Simulation summary

compound; symmetry; system; functional; remark; result
BN; F-43m; interstitial Al (Al_{i}), under the most favourable growth conditions for the dopant, Δμ_Al = -0.63 eV relative to the elemental phase; r2SCAN with HSE06 band edges; "a lower state may be missing; the guest may have taken a host atom's site; not checked against measurements"; "formation energy with Fermi level at valence band top (charge +1) 9.59 eV; formation energy with Fermi level at valence band top (charge 0) 13.19 eV; formation energy with Fermi level in mid gap 12.49 eV"
gaseous GaEt2; -; name: diethylgallium; binary-encounter-Bethe (BEB) theory on Hartree-Fock orbitals with an ωB97M-V threshold; not checked against measurements; "total electron-impact ionization cross section at 50 eV 14.1 Å²; total electron-impact ionization cross section at 70 eV 14.8 Å²; total electron-impact ionization cross section at 100 eV 14.3 Å²; total electron-impact ionization cross section at 200 eV 11.3 Å²; total electron-impact ionization cross section at 500 eV 6.73 Å²; total electron-impact ionization cross section at 1000 eV 4.15 Å²"
O at the coincidence interface of Ru(0001) with TiN(001); -; substituting on the most compressed Ru site, one solute atom per 1.01 nm², matched at 16:11 surface cells, rotated by 4.3°, TiN strained by 3.1% and -0.2%; r2SCAN; "not checked against measurements; an idealized interface, with no sites tried inside the TiN"; segregation energy from an interstitial site in bulk Ru (negative if bound) -0.84 eV
SiO2 on Si(001); -; Si dangling bond (backed by three Si, a model of the Pb1 centre) with added OH near the interface, 0.7 Å into the Si from interface 2; r2SCAN; "one site in one model; the site was built around H, so may be tight; a lower structure may be missing; not checked against measurements"; "passivation reaction energy (negative if exothermic) exchanging atoms with O2 molecules and H2 molecules (Fermi level at mid-gap of Si) -4.26 eV; passivation reaction energy (negative if exothermic) from H2O, releasing 1/2 H2 (Fermi level at mid-gap of Si) -1.78 eV"
SiGe (F-43m) with Sn on 3.7% of the Si sites (8.7×10²⁰ cm⁻³); -; ordered alloy, periodic array of neutral dopants, at the undoped r2SCAN lattice, no spin-orbit coupling; r2SCAN; not checked against measurements; "band velocity relative to the undoped band's (corrected for the array's band folding, conduction band, at the level that one electron per dopant would reach) 1; spectral weight kept by the unfolded band (conduction band, at the level that one electron per dopant would reach) 99 %; share of the band on Sn (conduction band, at the level that one electron per dopant would reach) 1.7 %; share of the band on the replaced atom before doping (conduction band, at the level that one electron per dopant would reach) 1.7 %"
gaseous IrI4; -; name: iridium tetraiodide; binary-encounter-Bethe (BEB) theory on Hartree-Fock orbitals with an ωB97M-V threshold; "not checked against measurements; its ionization threshold is unsure; Hartree-Fock's electronic state may differ from DFT's"; "total electron-impact ionization cross section at 10 eV 0.238 Å²; total electron-impact ionization cross section at 12 eV 2.33 Å²; total electron-impact ionization cross section at 15 eV 6.62 Å²; total electron-impact ionization cross section at 20 eV 12.9 Å²; total electron-impact ionization cross section at 30 eV 19.9 Å²; total electron-impact ionization cross section at 50 eV 24.3 Å²"
near-interfacial V_O in an amorphous HfO2/SiO2 bilayer, both layers amorphous; -; 1.5 Å into the amorphous SiO2 from interface 1, total charge +2, reaction: H in the O vacancy + H on a nearby anion → the vacancy + H2; r2SCAN + transition-state theory with a kT/h prefactor; "one path at one site in one model; more than one step, with one saddle converged; not checked against measurements"; "log10 of the zero-point-corrected reverse rate per second (at 125 °C) -5.2; log10 of the zero-point-corrected reverse rate per second (at 400 °C) 2.4"
amorphous InGaZnO4 (cooled at 270 K/ps); -; "In atom (with a share of the trapped electrons; neighbours O at 2.09, 2.16, 2.18 and 2.19 Å; nearest metal Ga at 2.88 Å; 1.9 Å from the defect) at an O vacancy (charge 0; the missing O was bonded to 2 In, 1 Ga and 1 Zn; nearest metals Ga at 1.6 Å, In at 1.9 Å, Zn at 2.0 Å, In at 2.3 Å and In at 3.6 Å)"; HSE06 on r2SCAN geometries; "such values missed their lab check, which had only other elements; a learned potential made the glass"; "quadrupole coupling C_Q of ¹¹⁵In 151 MHz; field-gradient asymmetry η 0.81"
amorphous In-Ga-O with In:Ga = 1:5; -; "Ga atom (bonded to 4 O; to 5 O without the defect; 3.27 Å from the defect) at an O vacancy (charge +2; the missing O was bonded to 1 In and 3 Ga; nearest metals In at 2.0 Å, Ga at 2.2 Å, Ga at 2.4 Å, Ga at 2.8 Å and Ga at 3.3 Å)"; LAK on r2SCAN geometries; "such values missed their lab check; a learned potential made the glass; includes a lasting rearrangement of the glass"; quadrupole coupling C_Q of ⁷¹Ga -21.6 MHz
gas-phase ion-pair formation e⁻ + SeCl(OiPr) → Se(OiPr)⁺ + Cl⁻ + e⁻; -; -; B2GP-PLYP-D3(BJ)//ωB97X-D3(BJ); not checked against measurements; thermochemical threshold energy at 0 K 7.34 eV
amorphous indium gallium zinc oxide with an atomic ratio of In:Ga:Zn = 1:3:2; -; "O atom (bonded to 1 In, 1 Ga and 1 Zn; 3.99 Å from the defect) at interstitial H (charge +1; as a hydroxyl; nearest metals Ga at 2.3 Å, Zn at 2.7 Å, In at 2.7 Å, Ga at 2.9 Å and In at 2.9 Å)"; r2SCAN; "not checked against measurements; a learned potential made the glass; without the cell's charged background, about 0.2 eV higher per unit of positive charge; with the core hole its sign may differ"; "initial-state O 1s binding-energy shift (relative to its element's mean in the defect-free film) -0.03 eV; initial-state O 1s binding-energy shift (relative to the same atom without the defect) 0.25 eV"
MoO2(acac)2 adsorbed on Mo(110) precovered with 9.1 H per nm²; -; 1.75 nm² cell, acac: acetylacetonate; rev-vdW-DF2; this method missed its lab check on clean surfaces; adsorption energy (negative if bound) -5.60 eV
freestanding GaN thin film with (10-10) orientation and 4 cation layers derived from the wurtzite structure (P63mc); -; before adsorption; r2SCAN+rVV10; not checked against measurements; "spacing between cation layers 1 and 2 (counted from the surface, mean of both faces) 2.681 Å; spacing between cation layers 2 and 3 (counted from the surface, mean of both faces) 2.734 Å"
clean ruthenium (0001) surface; -; "reaction Ru(cymene)(chd) → Ru(cymene)* + chd* (Ru(cymene)(chd) = (1,3-cyclohexadiene)(p-cymene)ruthenium) at a full inhibitor layer of butanethiol (bound by BuSH → C4H9S* + ½ H2; 5.7 per nm²), surface cell area 1.57 nm², p = 10 Pa"; transition-state theory on r2SCAN+rVV10; "not checked against measurements; a surface atom is drawn up, over an unknown barrier; from a constrained structure, not a true saddle; its electronic state is in doubt; the final products' energy is unknown; with estimated vibrations"; "log10 of the net rate per site in s⁻¹, ignoring competing reactions (150 °C) -97.5; log10 of the net rate per site in s⁻¹, ignoring competing reactions (250 °C) -79.4; log10 of the net rate per site in s⁻¹, ignoring competing reactions (350 °C) -67.1"
gaseous SnH3Et; -; name: ethyltrihydridotin; r2SCAN-D4//ωB97X-D3(BJ); "not checked against measurements; the ion is at best metastable"; "adiabatic electron affinity -0.38 eV; anion vertical detachment energy 0.98 eV"
methylated amorphous SiO2 as a model for SiOCH, with 2.8 Si–CH3 nm⁻² and 1.4 OH nm⁻²; -; "reaction O-H* + TaCl5 → O-TaCl4* + HCl at a full inhibitor layer of (dimethylamino)trimethylsilane (bound by SiMe3(NMe2) + H* → SiC3H9* + C2H7N; 0.7 per nm²), supercell area of 1.45 nm²"; ωB97M-V//r2SCAN+rVV10; "not checked against measurements; one patch of a glass that a learned potential made; the slab may have a lower form"; "transition-state energy (relative to the separated reactants) 1.45 eV; activation barrier (from the adsorbed state) 2.05 eV; shift of the transition-state energy by the inhibitor (inhibited less uninhibited surface, each at its best site) 1.76 eV; reaction energy (from the separated reactants to the adsorbed products) -0.30 eV; reaction energy (from the separated reactants to the separated products) -0.04 eV"